Simulation summary

AcZn2VN4 (I-42m) | r2SCAN+SOC (remark: doubtful: it includes the strain energy of another functional's geometry) | formation energy: -0.83 eV per atom
orthorhombic Sn4OF6 (P212121) | SevenNet-l3i5 (machine-learned potential) | formation energy: -2.14 eV per atom
monoclinic RhPd3Ca2Ge2P2 (C2) | GGA-PBEsol | formation energy: -0.84 eV per atom
orthorhombic Cd2MgSSe2 (Imm2) | r²SCAN | formation energy: -1.03 eV per atom